{"formula": "Zr2Pd9In", "sg": "I4mm", "xc": "r2SCAN", "number of 4d electrons per zirconium atom in filled states": 2.7, "centre of gravity of the occupied Zr 4d states with respect to the Fermi energy [eV]": -3.27, "number of 4d electrons per palladium atom in filled states": 9.3, "centre of gravity of the occupied Pd 4d states with respect to the Fermi energy [eV]": -3.12, "number of 5s electrons per indium atom in filled states": 1.2, "centre of gravity of the occupied In 5s states with respect to the Fermi energy [eV]": -5.94}
{"formula": "Na3NpO4(OH)2·6H2O", "sg": "C2/c", "xc": "r²SCAN+rVV10", "number of 1s electrons per hydrogen atom in filled states": 0.3, "hydrogen 1s band centre (filled states only, valence band top at zero) [eV]": -6.42}
{"formula": "cubic perovskite BaRuO3", "sg": "Pm-3m", "xc": "r2SCAN", "number of 5p electrons per barium atom in filled states": 5.9, "centre of gravity of the occupied Ba 5p states with respect to the Fermi energy [eV]": -11.95, "number of 4d electrons per ruthenium atom in filled states": 5.9, "centre of gravity of the occupied Ru 4d states with respect to the Fermi energy [eV]": -4.02, "number of 2p electrons per oxygen atom in filled states": 5.0, "centre of gravity of the occupied O 2p states with respect to the Fermi energy [eV]": -4.14}
{"formula": "RbUOS2", "sg": "P21/m", "xc": "r²SCAN+rVV10", "number of 4p electrons per rubidium atom in filled states": 6.0, "rubidium 4p band centre (filled states only, valence band top at zero) [eV]": -10.16, "number of 6d electrons per uranium atom in filled states": 2.0, "uranium 6d band centre (filled states only, valence band top at zero) [eV]": -3.40, "number of 5f electrons per uranium atom in filled states": 2.7, "uranium 5f band centre (filled states only, valence band top at zero) [eV]": -1.44}
{"formula": "Cu2ZnSiS4", "sg": "Pmn21", "xc": "r2SCAN", "number of 3d electrons per copper atom in filled states": 9.8, "copper 3d band centre (filled states only, valence band top at zero) [eV]": -1.81, "number of 3d electrons per zinc atom in filled states": 10, "zinc 3d band centre (filled states only, valence band top at zero) [eV]": -7.50, "number of 3p electrons per silicon atom in filled states": 2.2, "number of 3p electrons per sulfur atom in filled states": 4.9}
{"formula": "CoV2O6·2H2O", "sg": "Pnma", "xc": "r²SCAN+U", "number of 1s electrons per hydrogen atom in filled states": 0.3, "hydrogen 1s band centre (filled states only, valence band top at zero) [eV]": -7.67}
{"formula": "Sc5NiIn4", "sg": "P4/mmm", "xc": "r2SCAN", "number of 3d electrons per scandium atom in filled states": 1.9, "centre of gravity of the occupied Sc 3d states with respect to the Fermi energy [eV]": -1.68, "number of 3d electrons per nickel atom in filled states": 8.9, "centre of gravity of the occupied Ni 3d states with respect to the Fermi energy [eV]": -2.16, "number of 5s electrons per indium atom in filled states": 1.2, "centre of gravity of the occupied In 5s states with respect to the Fermi energy [eV]": -5.93}
{"formula": "Rb2CuHgCl6", "sg": "I4/mmm", "xc": "r²SCAN+U+rVV10", "number of 3p electrons per chlorine atom in filled states": 5.6, "chlorine 3p band centre (filled states only, valence band top at zero) [eV]": -2.02}
{"formula": "Ra4PbTe5", "sg": "I4/mmm", "xc": "r²SCAN+rVV10", "number of 6s electrons per lead atom in filled states": 2.0, "lead 6s band centre (filled states only, valence band top at zero) [eV]": -7.32, "number of 6p electrons per lead atom in filled states": 1.7, "number of 5s electrons per tellurium atom in filled states": 1.9, "tellurium 5s band centre (filled states only, valence band top at zero) [eV]": -9.32, "number of 5p electrons per tellurium atom in filled states": 5.3}
{"formula": "CuGaAl", "sg": "P4/nmm", "xc": "r2SCAN", "number of 3d electrons per copper atom in filled states": 9.7, "centre of gravity of the occupied Cu 3d states with respect to the Fermi energy [eV]": -4.20, "number of 4s electrons per gallium atom in filled states": 1.2, "centre of gravity of the occupied Ga 4s states with respect to the Fermi energy [eV]": -6.49, "number of 4p electrons per gallium atom in filled states": 2.2, "centre of gravity of the occupied Ga 4p states with respect to the Fermi energy [eV]": -3.67}
{"formula": "Ta2MoS6", "sg": "C2/m", "xc": "r²SCAN+rVV10", "number of 5d electrons per tantalum atom in filled states": 3.7, "number of 4d electrons per molybdenum atom in filled states": 5.2, "centre of gravity of the occupied Mo 4d states with respect to the Fermi energy [eV]": -3.01, "number of 3p electrons per sulfur atom in filled states": 4.4, "centre of gravity of the occupied S 3p states with respect to the Fermi energy [eV]": -3.54}
{"formula": "KAuSe", "sg": "Cmcm", "xc": "r²SCAN+rVV10", "number of 3p electrons per potassium atom in filled states": 6.0, "potassium 3p band centre (filled states only, valence band top at zero) [eV]": -13.84, "number of 5d electrons per gold atom in filled states": 9.6, "gold 5d band centre (filled states only, valence band top at zero) [eV]": -3.36, "number of 4p electrons per selenium atom in filled states": 4.9, "selenium 4p band centre (filled states only, valence band top at zero) [eV]": -2.42}